Computed values

- TiNiTeO6 (P42nm), neutral missing O atom (V_{O}), under oxygen-rich conditions: r²SCAN+U E_form 2.8 eV
- Al8SbAs7 (F-43m), neutral missing Al atom (V_{Al}), under aluminum-rich conditions: r²SCAN E_form 3.7 eV
- Sc3MoN4 (P2/c), neutral N vacancy, N-rich: r²SCAN E_form 3.5 eV
- Ga2PtDy (Cmcm), neutral missing Ga atom (V_{Ga}), under gallium-rich conditions: r²SCAN E_form 2.1 eV
- InGa7N8 (Cm), neutral N vacancy, N-rich: r²SCAN E_form 2.6 eV
- La2MnTiO6 (P21/c), neutral O vacancy, O-rich: r²SCAN E_form 6.1 eV
- Bi8Te3 (R-3m), neutral Bi vacancy, Bi-rich: r²SCAN E_form 0.3 eV
- Pb2Na2S3 (C2/m), neutral missing Pb atom (V_{Pb}), under lead-rich conditions: r²SCAN+rVV10 E_form 2.8 eV
- Bi6WO12 (R-3), neutral O vacancy, O-rich: r²SCAN E_form 3.2 eV
- CdMgSe2 (P-4m2), neutral missing Cd atom (V_{Cd}), under cadmium-rich conditions: r²SCAN+rVV10 E_form 4.2 eV
- Ca2HgZnSe4 (I-42m), neutral Zn vacancy, Zn-rich: r²SCAN E_form 3.3 eV
- AlCoCe (C2/m), neutral missing Co atom (V_{Co}), under cobalt-rich conditions: r²SCAN E_form 1.0 eV